GGA-PBEsol run on tungsten phosphide (P-6m2), (11-20) slab, 9.6 Å film finished: surface energy = 2.67 J/m2
GGA-PBEsol run on B2NP (R3m), (11-20) slab, 10.2 Å film finished: work function = 4.80 eV
GGA-PBEsol run on HfTa2Ge2Si4, (001) film, about 13 Å thick (on the ordered crystal's own axes) finished: density of states within about 0.2 eV of the Fermi level = 0.492 states/eV per atom
GGA-PBEsol run on chromium nitride (P-6m2), (11-20) slab, 6.6 Å film (remark: doubtful) finished: work function = 4.57 eV
GGA-PBEsol run on NbSiC2 (R3m), (11-20) slab, 6.4 Å film (remark: doubtful: the gap is so narrow that the bands may be crossed or inverted) finished: theoretical smallest direct gap = 0.263 eV
r²SCAN run on rutile vanadium dioxide (P4_2/mnm), (100) slab, 11.4 Å film (remark: doubtful: it includes the strain energy of another functional's geometry) finished: surface energy = 0.72 J/m2
PBE+D3(BJ) run on 2H-MoSSe (P63mc), neutral S interstitial, under +1.5% of biaxial strain in the (0001) plane, 24-atom cell finished: theoretical gap between filled and empty levels = 0.075 eV
GGA-PBEsol run on ordered Al0.75In0.25P (P-43m) finished: volume = 21.6 Å³/atom